Simulation summary

Fe5Pt4Pd (P2/m) by PBEsol+DMFT -> largest local d moment surviving at long times in the paramagnet 2.746 Bohr magnetons, largest instantaneous d-shell magnetic moment 2.916 Bohr magnetons
tetragonal AgIn4Rh5(110) (P4/mmm, No. 123), t_film = 9.0 Å by HSE12s -> WF 4.51 eV
rhombohedral Cu2GaNiSc4(11-20) (R-3m, No. 166), t_film = 11.4 Å by r2SCAN meta-GGA -> mean distance to the closest neighbouring atom 2.676 angstrom, film thickness t from the outermost nuclear positions 9.367 angstrom, shortest interatomic contact 2.519 angstrom
rhombohedral O3TiV (R3c, No. 161), neutral O vacancy, pure-element reservoirs, 40-atom supercell by GAM (remark: doubtful: it includes the strain energy of another functional's geometry) -> formation enthalpy 4.95 eV
monoclinic FeNi3P2(001) (C2/c, No. 15), t_film = 10.3 Å by r2SCAN meta-GGA (remark: doubtful) -> net magnetization 0.08 Bohr magnetons per atom
tetragonal Au2PtZn (P4mm, No. 99), Ni dopant on a Zn site, substituted fraction x = 1/8 by mBEEF -> electronic density of states near the Fermi level (within about 0.4 eV) 0.351 states/eV per atom
half-Heusler AuHoPb by PBEsol+SOC -> electronic density of states near the Fermi level (within about 0.2 eV) 1.338 states/eV per atom, highest spin moment of any atom 3.447 Bohr magnetons, highest atom-resolved orbital moment mL in absolute value 3.745 Bohr magnetons
tetragonal Ga3InIr4La2 (P-4m2, No. 115), Ru dopant on an Ir site (site 1 of 3), 5% Ru-doped by r2SCAN meta-GGA -> electronic density of states near the Fermi level (within about 0.4 eV) 0.448 states/eV per atom
Hf4C3N, (110) film, about 11 Å thick ({100} on the underlying cubic axes), with O for the outermost C by HSE06 hybrid DFT -> calculated bandgap energy 0.00 eV
Ga3AlN3P (Pm) by r2SCAN0 -> calculated widest band gap in the vicinity of the Fermi level 1.673 eV, calculated HOMO-LUMO energy gap ΔEHL 1.673 eV
monoclinic AlGa3Ru2 (C2, No. 5) by r2SCAN meta-GGA -> volume 13.9 Å³/atom
orthorhombic AlAu2B4SiV8 (Imm2, No. 44) by MACE-MPA-0 (machine-learned potential) -> incompressibility 126 GPa